First-principles data

GaAlAsSb [R3m], Te substituting for As, 1 in 7 / WC (remark: doubtful: it includes the strain energy of another functional's geometry) / substitution energy E_sub 0.88 eV
LiGeTaO5 [C2/c], gallium replacing germanium (Ga_{Ge}), site fraction 1/4 / DFT-PBEsol / substitution energy E_sub 1.79 eV
CrCo2Al [Fm-3m], molybdenum replacing chromium (Mo_{Cr}), site fraction 1/8 / DFT-PBEsol / substitution energy E_sub -0.08 eV
Si2CGe [P63mc], P substituting for C, 1 in 8 / MACE-MPA-0 (machine-learned potential) / substitution energy E_sub -0.45 eV
ferroelectric LiTaO3 [R3c], palladium replacing lithium (Pd_{Li}), site fraction 1/8 / DFT-r2SCAN / substitution energy E_sub 5.63 eV
CsAlO2 [Fd-3m], germanium replacing aluminum (Ge_{Al}), site fraction 1/8 / SevenNet-0+D3(BJ) (machine-learned potential) / substitution energy E_sub 3.81 eV
HfPN3 [Amm2], silicon replacing phosphorus (Si_{P}), site fraction 1/6 / DFT-PBEsol / substitution energy E_sub -0.29 eV
FeCo3 [P4/mmm], platinum replacing cobalt (Pt_{Co}) (next to 12 Co), site fraction 1/24 / MACE-MPA-0 (machine-learned potential) (remark: doubtful: it relaxed to a cell whose proportions differ from the given one's by over 8%) / substitution energy E_sub -0.24 eV